Calculated properties

Crystal & System & Functional & Remark & Electric quadrupole coupling constant C_Q of the O-17 nucleus [MHz] \\
\hline
amorphous InGaZnO$_{4}$ & O atom (bonded to 1 In, 1 Ga and 2 Zn; 2.89 Å from the defect) at interstitial H (charge -1; as a hydroxyl; nearest metals Ga at 2.4 Å, Ga at 2.5 Å, Ga at 2.7 Å, In at 2.8 Å and Ga at 2.9 Å) & LAK on r2SCAN geometries & such values missed their lab check; a learned potential made the glass; it may ionize in a larger cell; metals trap two of the electrons, and in HSE06 such forms are almost never as stable as charge +1 & -2.68 \\